First-principles data

At the GGA-PBEsol level, monoclinic Al3In3AsPSb4 (Cm) (remark: doubtful: it includes the strain energy of another functional's geometry) shows an energy of mixing from In3Al3As2Sb4 and In3Al3P2Sb4 in the Cm structure of 0.195 meV/atom.